Simulation summary

amorphous SiO2 surface bearing 4.1 OH groups per nm², reaction O-H* + SiHMe(OEt)2 → O-SiHMe(OEt)* + EtOH (first ligand exchange), 1.45 nm² cell
functional: transition-state theory on r2SCAN+rVV10
remark: this method missed its lab check on barriers; one patch of a glass that a learned potential made
log10 k (s⁻¹) for barrier crossing from the adsorbed state, 100 °C: -2.2
log10 k (s⁻¹) for barrier crossing from the adsorbed state, 200 °C: 0.9
log10 k (s⁻¹) for barrier crossing from the adsorbed state, 300 °C: 3.0
log10 k (s⁻¹) for barrier crossing from the adsorbed state, 400 °C: 4.4

Si(111) with every top Si atom bearing a single H, etch step (*Si)SiH(OH)2 → *SiH + Si(OH)2(g) (Si(OH)2 leaving), 1.15 nm² cell
functional: transition-state theory on HSE06-D3(BJ)//r2SCAN+rVV10
remark: r2SCAN+rVV10 missed its lab check on barriers
log10 of the rate coefficient for barrier crossing in s⁻¹ at 25 °C: -22.8
log10 of the rate coefficient for barrier crossing in s⁻¹ at 250 °C: -7.5
log10 of the rate coefficient for barrier crossing in s⁻¹ at 600 °C: 0.7

otherwise H-terminated Si(110), reaction PH3(g) → PH2* + H* (dissociative adsorption) at two bonded surface atoms (bare Ge and bare Ge), 1.25 nm² cell
functional: transition-state theory on rev-vdW-DF2//r2SCAN+rVV10
remark: r2SCAN+rVV10 missed its lab check on barriers
log10 k (s⁻¹) for barrier crossing from the adsorbed state, 800 °C: 9.0
log10 k (s⁻¹) for barrier crossing from the adsorbed state, 1000 °C: 9.5

2×1-reconstructed clean Ge(001), reaction AsH2C(CH3)3(g) → AsHC(CH3)3* + H* (dissociative adsorption) at the two atoms of one dimer (bare Ge and bare Ge), 2.56 nm² cell
functional: transition-state theory on HSE06-D3(BJ)//r2SCAN+rVV10
remark: r2SCAN+rVV10 missed its lab check on barriers
log10 k (s⁻¹) for barrier crossing from the adsorbed state, 300 °C: 6.1
log10 k (s⁻¹) for barrier crossing from the adsorbed state, 400 °C: 7.1
log10 k (s⁻¹) for barrier crossing from the adsorbed state, 500 °C: 7.8

β-Si3N4(0001) surface with 6.0 NH2 and 6.0 NH groups per nm², etch step (*N)2(*NH)SiF + H2O(g) + H2O(g) → (*N)2SiF(OH)···*NH2 + H2O(g) (H2O adding across the Si-N back bond (to *NH), with a second H2O as the proton's relay), 1.50 nm² cell
functional: transition-state theory on ωB97M-V//r2SCAN+rVV10
remark: r2SCAN+rVV10 missed its lab check on barriers; a lower path may exist
log10 k (k in s⁻¹) at 25 °C, starting from the adsorbed state: -17.9
log10 k (k in s⁻¹) at 250 °C, starting from the adsorbed state: -5.3
log10 k (k in s⁻¹) at 600 °C, starting from the adsorbed state: 1.3

hydroxylated monoclinic HfO2(001) with 7.6 bridging OH/nm², reaction O-Hf(NEtMe)3* + H2O → O-Hf(NEtMe)2(OH)* + HNEtMe (co-reactant's ligand exchange; following O-H* + Hf(NEtMe)4 → O-Hf(NEtMe)3* + HNEtMe; the grafted Hf is bonded to two O and one OH of the surface), 1.06 nm² cell
functional: transition-state theory on HSE06-D3(BJ)//r2SCAN+rVV10
remark: r2SCAN+rVV10 missed its lab check on barriers; a higher saddle may lie on the way; the barrier may be largely the molecule's release from another site
log10 k (s⁻¹) for barrier crossing from the adsorbed state, 400 °C: 6.5

GaN(10-10) surface with one OH on every surface Ga atom and one H on every surface N atom, etch step *Ga + *OH + HCl(g) → *Ga-Cl + H2O(g) (HCl turning OH into H2O), 0.99 nm² cell
functional: transition-state theory on r2SCAN+rVV10
remark: not checked against measurements; a higher saddle may lie on the way; the products lie above the transition state; the saddle covers only a later part of the step
decadic logarithm of the rate coefficient in s⁻¹ for passage over the barrier from the path's initial configuration at 25 °C: 8.2
decadic logarithm of the rate coefficient in s⁻¹ for passage over the barrier from the path's initial configuration at 250 °C: 10.2
decadic logarithm of the rate coefficient in s⁻¹ for passage over the barrier from the path's initial configuration at 600 °C: 11.2

OH-functionalized (0001) surface of 4H-SiC (one Si–OH bond per top Si atom), etch step (*C)3Si(OH) + HF(g) + H2O(g) → (*C)3SiF + H2O(g) + H2O(g) (HF replacing OH, with H2O as the proton's relay), 0.98 nm² cell
functional: transition-state theory on HSE06-D3(BJ)//r2SCAN+rVV10 with a ωB97M-V cluster correction
remark: r2SCAN+rVV10 missed its lab check on barriers; on the hexagonally stacked one of this polytype's two terraces
log₁₀ of the surface reaction rate constant k (s⁻¹) from the adsorbed state at 25 °C: -16.2
log₁₀ of the surface reaction rate constant k (s⁻¹) from the adsorbed state at 250 °C: -4.7
log₁₀ of the surface reaction rate constant k (s⁻¹) from the adsorbed state at 600 °C: 1.3

Br-covered Ta(110) (3.3 Br atoms per nm² on the terrace), etch step *TaBr3 + *Br → TaBr4(g) (the Ta is an adatom, and takes Br from the terrace), 1.23 nm² cell
functional: transition-state theory on rev-vdW-DF2//r2SCAN+rVV10
remark: not checked against measurements; a lower path may exist; a structure isn't fully relaxed; its electronic state is in doubt; the products lie above the transition state; the saddle may be that of another motion
log10 of the rate coefficient for barrier crossing in s⁻¹ at 25 °C: 2.1
log10 of the rate coefficient for barrier crossing in s⁻¹ at 250 °C: 6.7
log10 of the rate coefficient for barrier crossing in s⁻¹ at 600 °C: 9.2